Zr2Nb3Si4 [No. 14] was studied in DFT-PBEsol, where its enthalpy of formation equals -0.94 eV atom⁻¹.
Rb2GdGaSi4O12 [No. 15] was studied in DFT-r2SCAN, where its enthalpy of formation equals -2.94 eV atom⁻¹.
BaLu2NiO5 [Immm] was studied in DFT-PBE, where its enthalpy of formation equals -2.65 eV atom⁻¹.
Zr2NiBe3 [No. 191] was studied in DFT-r2SCAN, where its enthalpy of formation equals -0.24 eV atom⁻¹.
Within DFT-r2SCAN, CeCo2Al6 [No. 123] is found to have an enthalpy of formation of -0.43 eV atom⁻¹.
EuCd2P2 [No. 164] was studied in DFT-r2SCAN, where its enthalpy of formation equals -0.76 eV atom⁻¹.
Within DFT-r2SCAN, LiBe6H13 [C2/c] is found to have an enthalpy of formation of -0.12 eV atom⁻¹.
Within r2SCAN+rVV10, NaLu2AuO4 [P-3m1] is found to have an enthalpy of formation of -2.77 eV atom⁻¹.
Tb3NbO7 [No. 38] was studied in DFT-PBE, where its enthalpy of formation equals -3.30 eV atom⁻¹.
Within DFT-r2SCAN, CePt2Sn2 [No. 129] is found to have an enthalpy of formation of -0.92 eV atom⁻¹.
Be2SiO4 [No. 31] was studied in DFT-HSE06, where its enthalpy of formation equals -2.82 eV atom⁻¹. In experiments on Be2SiO4 (phenacite, R-3), the formation enthalpy is -512.5 kcal/mol, or -3.175 eV/atom (298 K).
Sr2SeBr2 [No. 164] was studied in r2SCAN+rVV10, where its enthalpy of formation equals -2.37 eV atom⁻¹.
Pt5Ga3 [No. 65] was studied in DFT-PBE, where its enthalpy of formation equals -0.55 eV atom⁻¹.
NaV2F6 [No. 125] was studied in r2SCAN+U, where its enthalpy of formation equals -3.09 eV atom⁻¹.
Within r2SCAN+U, KMnO2 [I-42d] is found to have an enthalpy of formation of -1.83 eV atom⁻¹.
Within r2SCAN+rVV10, MnCr2S4 [No. 12] is found to have an enthalpy of formation of -1.09 eV atom⁻¹.
PbLa2Se4 [No. 122] was studied in HSE06+D3, where its enthalpy of formation equals -1.87 eV atom⁻¹.
Within r2SCAN+U, Na2MgMn3Cl11 [Cm] is found to have an enthalpy of formation of -1.71 eV atom⁻¹.
Ba3TiTc2O9 [No. 123] was studied in DFT-r2SCAN, where its enthalpy of formation equals -2.75 eV atom⁻¹.
Within HSEsol, SrCu2As4 [No. 139] is found to have an enthalpy of formation of -0.30 eV atom⁻¹.
Within vdW-DF-cx, Ru4SbTe7 [Pm] is found to have an enthalpy of formation of -0.28 eV atom⁻¹.
Within r2SCAN+U, Sr2FeVO6 [No. 65] is found to have an enthalpy of formation of -2.67 eV atom⁻¹.
RbFe2Se2S [No. 63] was studied in r2SCAN+rVV10, where its enthalpy of formation equals -0.84 eV atom⁻¹.
Within DFT-PBE, K2BaSn4 [No. 109] is found to have an enthalpy of formation of -0.31 eV atom⁻¹.